Q: What does SevenNet-0 (machine-learned potential) give for tetragonal intermetallic Hf₂CrNi [P4/mmm, tetragonal]?
A: The second-order elastic constant C44 is 18.38 GPa, the polycrystalline Poisson's ratio ν (Hill average) is 0.414, the longitudinal wave velocity of the polycrystalline aggregate is 4.046 km/s, the transverse sound velocity v_t of the polycrystalline aggregate is 1.547 km/s and the Debye temperature Θ_D from the average sound velocity is 206.6 K.

Task: estimate the PET-OMat-S (machine-learned potential) result for tetragonal intermetallic PtPd₂Cu₉ [P4/mmm, tetragonal] (-2% uniaxial strain along [100]).
Answer: V/N 12.8 Å3/atom

Q: What does r2SCAN+rVV10 give for trigonal ordered Sn₁.₅Si₂.₅GeC₃ [P3m1, trigonal]?
A: The V/N is 14.9 Å3/atom.

Q: What does DFT (r2SCAN) give for rhombohedral beryllium mercury zinc selenide Be₃HgZn₃Se₇ [R3m, rhombohedral] (on the lattice of Be3HgZn3S7)?
A: The direction-averaged hole mass m_h (harmonic mean) is 0.575 mₑ.